Task: estimate the PET-OMat-S (machine-learned potential) result for TiMoS$_2$Te$_2$ (space group P$\bar{6}$m2, hexagonal) (remark: doubtful: it includes the strain energy of another functional's geometry).
Answer: energy of formation -0.71 eV per atom